Simulation summary

We ran r2SCAN+rVV10 on rescaled rev-vdW-DF2 geometries on H at a subsurface interstitial site of Ru(10-10) (least tightly bound of 10 adsorbed H per cell (14.4 per nm²), incorporated at its most favorable site up to 2.15 Å into the slab, with the others kept on the surface) (remark: the same calculation in rev-vdW-DF2 missed its lab check on pure metals) and found that its E − E(H on surface) is 0.83 eV.